Calculated properties

When Pd3Ag8(001) surface (C2/m, #12) (9.8-Å-thick slab) is calculated with DFT (PBEsol), the WF is 4.55 eV.
When Y3RhIn2Al3(10-10) surface (P-62m, #189) (6.2-Å-thick slab) is calculated with DFT-LDA, the WF is 3.57 eV.
When the (100) surface of CaRhBi (Pnma) (14.6 Å film) is calculated with r2SCAN meta-GGA, the WF is 4.05 eV.
When the (110) surface of La2PAs (P4/mmm) (6.0 Å film) is calculated with WC, the WF is 3.44 eV.